{"compound": "Ba2Mn(OH)6", "space_group": "P2_1/c, #14", "method": "HSE06, on the structure from r2SCAN+U, of the electrons alone, at long wavelengths", "birefringence": 0.009, "refractive index": 1.715}
{"compound": "LiLaSe2", "space_group": "R-3m, #166", "method": "HSE06, of the electrons alone, at long wavelengths", "birefringence": 0.163, "refractive index": 2.418}
{"compound": "LiZnBO3", "space_group": "Cc, #9", "method": "r2SCANh, of the electrons alone, at long wavelengths", "birefringence": 0.065, "refractive index": 1.694}
{"compound": "BaTa6O16", "space_group": "Amm2, #38", "method": "r2SCANh, of the electrons alone, at long wavelengths", "birefringence": 0.248, "refractive index": 2.178}
{"compound": "CuZn2AlS4", "space_group": "I-42m, #121", "method": "r2SCAN, of the electrons alone, at long wavelengths", "birefringence": 0.011, "refractive index": 2.391}
{"compound": "TaMo2O6", "space_group": "P42/mnm", "method": "HSE06, of the electrons alone, at long wavelengths", "birefringence": 0.028, "refractive index": 2.828}
{"compound": "TiV2O4", "space_group": "Fd-3m", "method": "HSE06, on the structure from r2SCAN+U, of the electrons alone, at long wavelengths", "birefringence": 0.000, "refractive index": 2.441}
{"compound": "Li4TaNb3O12", "space_group": "R3", "method": "HSE06, of the electrons alone, at long wavelengths", "birefringence": 0.048, "refractive index": 2.119}
{"compound": "ordered Ba0.5Ca0.5TiO3", "space_group": "I4mm, #107", "method": "HSE06, of the electrons alone, at long wavelengths", "birefringence": 0.098, "refractive index": 2.145}
{"compound": "BaCdGa4O8", "space_group": "Imm2, #44", "method": "r2SCANh, of the electrons alone, at long wavelengths", "birefringence": 0.035, "refractive index": 1.850}
{"compound": "BaBi2Nb2O9", "space_group": "I4/mmm, #139", "method": "HSEsol, of the electrons alone, at long wavelengths", "birefringence": 0.097, "refractive index": 2.361}
{"compound": "Mg5VO6", "space_group": "C2/m, #12", "method": "HSE06, on the structure from r2SCAN+U, of the electrons alone, at long wavelengths", "birefringence": 0.001, "refractive index": 1.803}
{"compound": "ZnScGaO4", "space_group": "P2/m, #10", "method": "r2SCAN, of the electrons alone, at long wavelengths", "birefringence": 0.049, "refractive index": 2.003}
{"compound": "delafossite LuAgO2", "space_group": "R-3m", "method": "HSE06, of the electrons alone, at long wavelengths", "birefringence": 0.056, "refractive index": 2.076}
{"compound": "MgZn2Se3", "space_group": "Cc", "method": "HSEsol, of the electrons alone, at long wavelengths", "birefringence": 0.009, "refractive index": 2.336}
{"compound": "ZnInGaO4", "space_group": "R3m, #160", "method": "r2SCANh, of the electrons alone, at long wavelengths", "birefringence": 0.017, "refractive index": 1.959}
{"compound": "AgGaSiO4", "space_group": "R3c, #161", "method": "r2SCAN, of the electrons alone, at long wavelengths", "birefringence": 0.046, "refractive index": 1.549}
{"compound": "Ca2DyTaO6", "space_group": "P21/c", "method": "r2SCANh, of the electrons alone, at long wavelengths", "birefringence": 0.023, "refractive index": 1.977}
{"compound": "ZnAl2O4 spinel", "space_group": "Fd-3m", "measured": "refractive index 1.805 (spinel, at 589 nm)", "method": "r2SCANh, of the electrons alone, at long wavelengths", "birefringence": 0.000, "refractive index": 1.770}
{"compound": "Sr2ZnS3", "space_group": "Pnma", "method": "r2SCAN, of the electrons alone, at long wavelengths", "birefringence": 0.038, "refractive index": 2.204}
{"compound": "BaZnCl4", "space_group": "Pnna, #52", "method": "r2SCANh, of the electrons alone, at long wavelengths", "birefringence": 0.045, "refractive index": 1.667}
{"compound": "CsSrSiO3(OH)", "space_group": "P2_1, #4", "method": "r2SCANh, of the electrons alone, at long wavelengths", "birefringence": 0.026, "refractive index": 1.621}
{"compound": "Pb2GeO4", "space_group": "P4_2/mbc, #135", "method": "r2SCAN, of the electrons alone, at long wavelengths", "birefringence": 0.006, "refractive index": 2.303}
{"compound": "Fe3PaO8", "space_group": "Cmmm", "method": "HSE06, on the structure from r2SCAN+U, of the electrons alone, at long wavelengths", "birefringence": 0.501, "refractive index": 2.710}
{"compound": "hatchite (TlAgPbAs2S5)", "method": "r2SCANh, of the electrons alone, at long wavelengths", "birefringence": 0.250, "refractive index": 2.687}
{"compound": "Ba5Ta2O10", "space_group": "Cmc2_1, #36", "method": "r2SCANh, of the electrons alone, at long wavelengths", "birefringence": 0.053, "refractive index": 1.945}
{"compound": "Cu2MgSiS4", "space_group": "Pmn21", "method": "r2SCAN, of the electrons alone, at long wavelengths", "birefringence": 0.081, "refractive index": 2.454}
{"compound": "InI2", "space_group": "Pnna, #52", "method": "r2SCANh, of the electrons alone, at long wavelengths", "birefringence": 0.108, "refractive index": 2.094}
{"compound": "CuPt-ordered Ga0.5Al0.5As", "method": "r2SCANh, of the electrons alone, at long wavelengths", "birefringence": 0.015, "refractive index": 3.040}
{"compound": "LiInGe2Se6", "space_group": "Cc", "method": "HSEsol, of the electrons alone, at long wavelengths", "birefringence": 0.092, "refractive index": 2.406}
{"compound": "Rb2Ta4O11", "space_group": "R-3c", "method": "r2SCANh, of the electrons alone, at long wavelengths", "birefringence": 0.077, "refractive index": 2.175}
{"compound": "CaGa2S4", "space_group": "Cccm, #66", "method": "r2SCAN, of the electrons alone, at long wavelengths", "birefringence": 0.251, "refractive index": 2.273}